First-principles data

1. Sc8GeAs3Se4 (space group R-3m): DFT-r2SCAN shear modulus G 58.5 GPa, Young modulus 143 GPa, Poisson ratio 0.22, ρ 4.90 g/cm^3, hydrostatic bulk modulus 86.4 GPa, universal elastic anisotropy index 0.37
2. LaSc2Te4 (space group Cmcm): r²SCAN+rVV10 shear modulus G 26.6 GPa, Young modulus 68.9 GPa, Poisson ratio 0.30, ρ 5.86 g/cm^3, hydrostatic bulk modulus 56.0 GPa, universal elastic anisotropy index 0.66
3. CaSnTeO6 (space group P-31c): DFT-r2SCAN shear modulus G 55.4 GPa, Young modulus 142 GPa, Poisson ratio 0.28, ρ 5.25 g/cm^3, hydrostatic bulk modulus 94.6 GPa, universal elastic anisotropy index 0.82
4. PdCr(NH3)4O4 (space group I4_1/amd): r²SCAN+rVV10 shear modulus G 9.3 GPa, Young modulus 25.6 GPa, Poisson ratio 0.38, ρ 2.42 g/cm^3, hydrostatic bulk modulus 33.2 GPa, universal elastic anisotropy index 11
5. Ba4AgAuO6 (space group Cmcm): DFT-r2SCAN shear modulus G 35.7 GPa, Young modulus 93.0 GPa, Poisson ratio 0.30, ρ 7.17 g/cm^3, hydrostatic bulk modulus 75.3 GPa, universal elastic anisotropy index 0.38
6. ZrTa2Te6 (space group C2/m): r²SCAN+rVV10 shear modulus G 22.4 GPa, Young modulus 54.4 GPa, Poisson ratio 0.22, ρ 7.93 g/cm^3, hydrostatic bulk modulus 28.9 GPa, universal elastic anisotropy index 1.6
7. ordered Sn0.75Ge0.25Te (space group R3m): r²SCAN+rVV10 shear modulus G 23.2 GPa, Young modulus 57.5 GPa, Poisson ratio 0.24, ρ 6.25 g/cm^3, hydrostatic bulk modulus 35.8 GPa, universal elastic anisotropy index 3.0
8. SrPt4As6 (space group C2/c): DFT-r2SCAN shear modulus G 60.8 GPa, Young modulus 157 GPa, Poisson ratio 0.29, ρ 10 g/cm^3, hydrostatic bulk modulus 127 GPa, universal elastic anisotropy index 0.61